{"compound": "Zr5B2Te", "space_group": "I4/mcm", "method": "r2SCAN", "resistivity times mean free path along worst axis [×10⁻¹⁶ Ω m²]": 21.3, "spin polarisation of current [%]": -7}